Formula & Symmetry & Theory & Theoretical G0W0 band gap without excitonic effects [eV] \\
\hline
ScAsO3 & Pnma & G0W0@r2SCAN, before the exciton & 4.16 \\